First-principles data

Within PBEsol, Bi6La2Ni (#115) is found to have a calculated density of 10.05 g/cc and a total density of states (TDOS) at EF of 0.48 per eV per atom.
Within r2SCAN+rVV10, IrKSe2 (#166) is found to have a formation energy per atom of -0.76 eV atom⁻¹.
A (11-24)-oriented surface of BeHfSi (#194) was studied in r2SCAN, where its surface energy per unit area equals 2.19 J/m².
BCuS2 (#33) (wavelength: 355, thickness: 2000, diameter: 80, bias: 5, gap: HSE06, bands: semilocal) was studied in a photodiode's simulation (drift-diffusion, with HSE06's gap and AMSET on r2SCAN's bands) (remark: for evenly absorbed light, since the calculation absorbs none), where its photodiode f_3dB equals 9.16 GHz and its photocurrent density at saturation equals 1020.0 A/cm².
Within r2SCAN, a (310)-oriented surface of tetracobalt nitride (#221) is found to have a surface energy per unit area of 1.95 J/m².
CdLi2SiTe4 (#82) was studied in Meep, on r2SCAN with the gap of HSE06, where its WGP extinction ratio at 248 nm equals 41.0 dB and its 248 nm transmittance as a wire-grid polarizer equals 43 %.
body-centered cubic elemental tantalum was studied in the Boltzmann equation for a metal (r2SCAN, scaled by Ziman's formula, with PBEsol's spin-orbit correction), where its ρph(77 K) from Ziman's formula (r2SCAN, with any SOC correction) equals 2.85 μΩ-cm.
Within r2SCAN, LiSr4CeCd4As7 (R3m) is found to have a calculated density of 5.49 g/cc, an energy above the convex hull of competing phases of 32 meV per atom and a cohesion energy of 3.20 eV atom⁻¹.
Within HSE06, AuGeInTe4 (#82) is found to have a calculated electronic band gap of 1.00 eV.
K3SnBi2 (Cmcm) (wavelength: 1064, thickness: 10) was studied in r2SCAN+rVV10, where its lowest principal plasma energy equals 0.76 eV, its ωp,mid/ωp,max (principal values) equals 0.97, its spectral width of the transparent region above the lowest plasmon frequency equals 0.00 eV, its R(1064 nm) equals 67 %, its negative of the ratio of the real to the imaginary part of the permittivity at 1064 nm equals 3.62 and its CIE L* equals 86.
F4LiOW (#85) was studied in r2SCAN+U, where its formation energy per atom equals -2.81 eV atom⁻¹.
Bi3CoHf3Rh2 (#119) was studied in r2SCAN with the gap of HSE06, with independent particles, where its film extinction coefficient at 365 nm equals 2.77 and its n (film, λ = 365 nm) equals 4.12.
Within r2SCAN, a (101)-oriented surface of CoFe3Si4 (#1) is found to have a surface energy per unit area of 2.13 J/m².
Within r2SCAN, AgZn2InS4 (Pmn21) is found to have a shear modulus μ of 24 GPa and a tensile modulus of 63 GPa.
Measurements on ZnV2O6 (C2) find a density of 4350 kg/m³, or 4.35 g/cm³. brannerite-type zinc metavanadate (#12) was studied in r2SCAN+U, where its calculated density equals 4.37 g/cc and its energy above the convex hull of competing phases equals 5 meV per atom.
Within PBEsol, a (001)-oriented surface of ordered Tc2Ge0.5Si0.5 (#123) is found to have a work function Φ of 4.66 eV.
α-arsenic monosulfide was studied in r2SCAN+rVV10, where its energy above the convex hull of competing phases equals -11 meV per atom and its cohesion energy equals 3.23 eV atom⁻¹.
MoSi2 (P6222) was studied in HSE06, where its calculated electronic band gap equals 0.40 eV.
Within Boltzmann equation in the hybrid HSE06, Cu5O8Zn (#119) (remark: without scattering by spins) is found to have a ratio of maximum to minimum directional lattice thermal conductivity at 300 K from the Boltzmann transport equation with HSE06 of 1.31, a min. principal κL (300 K, BTE, HSE06) of 9.01 W/m-K and an average lattice thermal conductivity at 300 K from the Boltzmann transport equation (HSE06) of 10.87 W/m-K.
Ga3NO3 (#176) was studied in HSE06, where its volume equals 13.1 Å³ per atom.
A (103)-oriented surface of ReSiTc2 (#123) was studied in r2SCAN, where its surface energy per unit area equals 2.60 J/m².
Ca2BiMnSe4 (P4/mmm) was studied in r2SCAN+rVV10 (remark: the magnetic order is undecided), where its total magnetic moment per atom equals 0.00 μ_B/atom.
Within r2SCAN, N2RbTc (#64) is found to have a formation energy per atom of -0.33 eV atom⁻¹.
B6Ba4Be2Cl2IKO18Ti2 (#102) was studied in r2SCAN, where its calculated density equals 3.93 g/cc and its cohesion energy equals 6.18 eV atom⁻¹.
Within r2SCAN, without spin-orbit coupling, at 300 K, Ca2Mg6P6Sn (#148) is found to have an electron density-of-states effective mass of 1.56 mₑ and a hole density-of-states effective mass of 3.47 mₑ.
A (10-17)-oriented surface of CaLa2S2Si2 (#166) was studied in r2SCAN, where its surface energy per unit area equals 0.66 J/m².
Within r2SCAN, C5HfTa5 (#12) is found to have a shear modulus μ of 184 GPa and a tensile modulus of 455 GPa.
Within r2SCAN, TaNiGe (Pnma) is found to have a shear modulus μ of 83 GPa and a tensile modulus of 221 GPa.
Experimentally, CoSb1.5Ge0.75Te0.75 (alloy, skutterudite) has a thermal conductivity of 3.82 W/(m K) (298 K, lattice part). Within Boltzmann equation in r2SCAN, Co4Ge3Sb6Te3 (R-3) (temperature: 300) is found to have a directionally averaged lattice thermal conductivity κL at 300 K from the r2SCAN phonon BTE of 4.85 W/m-K, a lattice thermal conductivity along the least conductive direction at 300 K (BTE, r2SCAN) of 4.71 W/m-K, a κL anisotropy (max/min) at 300 K from the r²SCAN phonon BTE of 1.09, a r2SCAN BTE mode-averaged phonon linewidth normalized by frequency at 300 K of 0.56 % and an off-diagonal fraction κOD/κL at 300 K (BTE, r2SCAN) of 3.63 %.
In experiments on Ga2GeO5 (Pnnm), the density is 4.98 g/cm³. Ga2GeO5 (#12) was studied in HSEsol, where its calculated minimum vertical gap between the valence and conduction bands equals 4.80 eV, its calculated density equals 5.35 g/cc and its energy above the convex hull of competing phases equals 28 meV per atom.
(C2H6)(CH4)(HCl)2(PCl2F) (#1) was studied in r2SCAN+rVV10, where its total magnetic moment per atom equals 0.00 μ_B/atom.
Within PBEsol, from the optical spectrum, Al6NiPt2 (#164) (wavelength: 532, thickness: 10) is found to have a plasma frequency ωp of the free electrons of 7.23 eV.